Computed values

crystal & case & functional & remark & standard Gibbs energy change at 25 °C [kJ/mol] \\
\hline
aqueous conversion of [Ta(C3H4O3)(OH)4]⁻ (distorted octahedral, singlet, ligand bound by 1 alcohol O and 1 carboxyl O) to [TaO(C3H4O3)(OH)2]⁻ (square pyramidal, singlet, ligand bound by 1 alcohol O and 1 carboxyl O) & balanced by liquid water; ligand, in any protonation state: L-lactate & PBE0-D3(BJ)/SMD//B3LYP-D4 with no outer waters & not checked against measurements & 6.2 \\
aqueous conversion of [Ti(C6H4O2)(H2O)4]⁺ (octahedral, doublet, ligand bound by 2 phenolic O) to [Ti(C6H5O2)(OH)(H2O)4]⁺ (octahedral, doublet, ligand bound by 1 phenolic O, protonated at phenolic O) & balanced by liquid water; ligand, in any protonation state: catecholate & ωB97M-V/SMD//B3LYP-D4 with no outer waters & not checked against measurements & 11.4 \\
aqueous conversion of [Ru(NH3)4(H2O)2]⁴⁺ (octahedral, triplet) to [Ru(NH3)4(H2O)3]⁴⁺ (capped trigonal prismatic, singlet) & balanced with H2O(l) & ωB97M-V/SMD//B3LYP-D4 with 12 explicit outer waters and a learned potential's vibrations & not checked against measurements; unsure by about 10 kJ/mol; a species often fell apart among outer waters & 9.0 \\
the aqueous conversion of [Ti(NO3)(H2O)5]²⁺ (pentagonal bipyramidal, doublet, ligand bound by 2 O) to [Ti(NO3)(H2O)6]²⁺ (square antiprismatic, doublet, ligand bound by 2 O) & balanced by liquid water; ligand, in any protonation state: nitrate & LC-ωPBE-D3(BJ)/SMD//B3LYP-D4 with no outer waters & not checked against measurements & 28.9 \\
aqueous conversion of [Ti(C3H2O4)2(OH)2]²⁻ (octahedral, singlet, ligand bound by 4 carboxyl O) to [TiO(C3H2O4)2]²⁻ (square pyramidal, singlet, ligand bound by 4 carboxyl O) & balanced by liquid water; ligand, in any protonation state: malonate & PBE0-D3(BJ)/SMD//B3LYP-D4 with no outer waters & not checked against measurements & -1.6 \\
aqueous conversion of [Cd(C3H4N2)2(H2O)4]²⁺ (octahedral, singlet, ligand bound by 2 ring N, protonated at ring N ×2) to [Cd(C3H4N2)2(H2O)5]²⁺ (pentagonal bipyramidal, singlet, ligand bound by 2 ring N, protonated at ring N ×2) & balanced by liquid water; ligand, in any protonation state: pyrazole & r2SCAN-D4/SMD//B3LYP-D4 with no outer waters & not checked against measurements & 5.1 \\
aqueous conversion of [La(SO4)(OH)(H2O)6] (distorted dodecahedral, singlet, ligand bound by 1 sulfuryl O) to [La(SO4)(OH)(H2O)3] (octahedral, singlet, ligand bound by 2 sulfuryl O) & balanced by liquid water; ligand, in any protonation state: sulfate & ωB97M-V/SMD//B3LYP-D4 with no outer waters & not checked against measurements & -4.4 \\
the aqueous conversion of [Ce(C2H6O7P2)(H2O)6]⁺ (capped square antiprismatic, doublet, ligand bound by 1 alcohol OH and 2 phosphoryl O, protonated at coordinated alcohol O and phosphoryl O ×2) to [Ce(C2H6O7P2)(H2O)6]⁺ (square antiprismatic, doublet, ligand bound by 2 phosphoryl O, protonated at alcohol O and phosphoryl O ×2) & ligand, in any protonation state: 1-hydroxyethane-1,1-diphosphonate & ωB97M-V/SMD//B3LYP-D4 with no outer waters & not checked against measurements & 1.5 \\